When trigonal Hg₃STe₂ [P-3m1, no. 164] is calculated with WC, the density of electronic states g(E) within roughly 0.2 eV on either side of the Fermi level is 0.485 states/eV per atom.

When trigonal Ga₂NP [P-3m1, no. 164] is calculated with rev-vdW-DF2, the density of electronic states g(E) within roughly 0.2 eV on either side of the Fermi level is 0.336 states/eV per atom and the ⟨vF⟩ is 8.806 10⁵ m/s.

We ran AM05 on orthorhombic In₃AlNSb₃ [Pmm2, no. 25] (+0.5% biaxial strain in the (001) plane) and found that its density of electronic states g(E) within roughly 0.2 eV on either side of the Fermi level is 0.202 states/eV per atom.

When hexagonal GeC₇ [P-6m2, no. 187] (on the lattice of SiC7) is calculated with GFN1-xTB (tight binding), the density of electronic states g(E) within roughly 0.2 eV on either side of the Fermi level is 0.094 states/eV per atom.

When ScPd3 [Pm-3m] (on the lattice of LaPd3) is calculated with DFT-LDA (remark: doubtful), the density of electronic states g(E) within roughly 0.2 eV on either side of the Fermi level is 0.645 states/eV per atom.

We ran DFT (PBEsol) on orthorhombic Cd₃SeTe₂ [C222, no. 21] and found that its density of electronic states g(E) within roughly 0.2 eV on either side of the Fermi level is 0.009 states/eV per atom.

We ran DFT (r2SCAN) on rhombohedral Rh-Pt compound RhPt [R-3m, no. 166] (-0.8% biaxial strain in the (0001) plane) and found that its density of electronic states g(E) within roughly 0.2 eV on either side of the Fermi level is 1.632 states/eV per atom, its ⟨vF⟩ is 4.385 10⁵ m/s, its E_strained − E_unstrained is 2.806 meV per atom and its mean in-plane normal stress in the tension-positive convention is -3.703 GPa.

When trigonal InB₂N₂As [P3m1, no. 156] is calculated with r2SCAN+rVV10, the density of electronic states g(E) within roughly 0.2 eV on either side of the Fermi level is 0.122 states/eV per atom.

When fluorite-type ScH2 [Fm-3m] (+3% biaxial strain in the (001) plane) is calculated with TPSS, the density of electronic states g(E) within roughly 0.2 eV on either side of the Fermi level is 0.242 states/eV per atom and the ⟨vF⟩ is 5.571 10⁵ m/s.

When TiPt3Si3Ge [Pm] (-2% uniaxial strain along [010]) is calculated with DFT (PBE), the density of electronic states g(E) within roughly 0.2 eV on either side of the Fermi level is 0.579 states/eV per atom, the E_strained − E_unstrained is 2.287 meV per atom and the applied uniaxial stress (σ > 0 for tension) is -2.132 GPa.

We ran DFT (PBEsol) on orthorhombic strontium scandium tin silicide SrScSn₂Si₂ [Amm2, no. 38] (-1.5% biaxial strain in the (001) plane) and found that its density of electronic states g(E) within roughly 0.2 eV on either side of the Fermi level is 0.455 states/eV per atom and its mean in-plane normal stress in the tension-positive convention is -1.665 GPa.

When orthorhombic Fe-Co-Ni compound Fe₃Co₃Ni₂ [Pmmm, no. 47] is calculated with vdW-DF-cx, the density of electronic states g(E) within roughly 0.2 eV on either side of the Fermi level is 1.001 states/eV per atom, the spin polarization around the Fermi energy is -43.70 % and the max. atomic spin moment ms is 2.562 Bohr magnetons.

We ran DFT (PBEsol) on FeB-type TiSi [Pnma] (+2% uniaxial strain along [100], other dimensions held) and found that its density of electronic states g(E) within roughly 0.2 eV on either side of the Fermi level is 0.331 states/eV per atom.

We ran DFT (r2SCAN) on Hf2MoN3 [Immm] and found that its density of electronic states g(E) within roughly 0.2 eV on either side of the Fermi level is 0.365 states/eV per atom.

We ran DFT (PBEsol) on rhombohedral Rh-Ni compound RhNi [R-3m, no. 166] (on the lattice of CoNi) and found that its density of electronic states g(E) within roughly 0.2 eV on either side of the Fermi level is 1.533 states/eV per atom, its ⟨vF⟩ is 3.514 10⁵ m/s and its max. atomic spin moment ms is 0.000 Bohr magnetons.

We ran DFT-LDA on hexagonal Au-Al compound Au₂Al [P6₃/mmc, no. 194] and found that its density of electronic states g(E) within roughly 0.2 eV on either side of the Fermi level is 0.240 states/eV per atom.